Formula; Case; Theory; Remark; Result
bare Pt(111); one impact of a neutral 6.8 eV Xe atom, incident at 45° from the normal, on a line that passes 0.89 Å from Pt at the top and 1.11 Å from Pt at the top, slab at 0 K, depths below the host's highest atom, negative above it; r²SCAN molecular dynamics; one trajectory, not a mean; "E_kin,proj(t = 1.3 fs) 6.86 eV; E_kin,proj(t = 24 fs) 6.90 eV; E_kin,proj(t = 44.4 fs) 6.92 eV; E_kin,proj(t = 64.8 fs) 6.80 eV; E_kin,proj(t = 85.6 fs) 6.35 eV; E_kin,proj(t = 107.9 fs) 4.39 eV"
(100)-oriented Si slab with a 2×1 reconstruction and every dimer atom singly terminated by F; one impact of a neutral 5 eV Cl atom, incident along the normal, on a line that passes 1.31 Å from Si 2.5 Å below the top and 0.63 Å from Si 3.9 Å below the top, slab at 0 K, at the moment of the greatest force on the projectile; r²SCAN molecular dynamics; "the total energy wasn't well conserved; one trajectory, not a mean"; E_kin,proj 1.88 eV
clean W(110); one impact of a neutral 5 eV Cl atom, normal impact on a slab at 0 K, aimed 0.1 Å away from the topmost W, with a top W atom 0.10 Å off the incident axis and another W, 2.1 Å deep, 1.48 Å off it, signed depth from the topmost host atom, negative outward; r²SCAN molecular dynamics; one trajectory, not a mean; E_kin,proj(t = 62.2 fs) 4.47 eV
graphite(0001); one impact of a neutral 5 eV Ar atom, incident at 45° from the normal, on a line that passes 2.00 Å from C at the top and 1.01 Å from C at the top, slab at 0 K, depths below the host's highest atom, negative above it; r²SCAN molecular dynamics; "the total energy wasn't well conserved; one trajectory, not a mean"; "E_kin,proj(t = 80.6 fs) 2.57 eV; E_kin,proj(t = 98.8 fs) 2.72 eV; E_kin,proj(t = 117 fs) 2.79 eV; E_kin,proj(t = 135.2 fs) 2.80 eV; E_kin,proj(t = 153.3 fs) 2.80 eV"
monolayer MoS2; one impact of a neutral 25 eV Xe atom, θ = 0° from the surface normal, impact parameters b1 = 1.44 Å and b2 = 1.89 Å (both top-layer S), T_slab = 0 K, depth = 0 at the topmost host atom, negative above; r²SCAN molecular dynamics; one trajectory, not a mean; "E_kin,proj(t = 1.3 fs) 25.03 eV; E_kin,proj(t = 11.6 fs) 24.95 eV; E_kin,proj(t = 22.3 fs) 24.29 eV; E_kin,proj(t = 33.4 fs) 21.55 eV; E_kin,proj(t = 45.7 fs) 14.62 eV; E_kin,proj(t = 48.5 fs) 12.80 eV"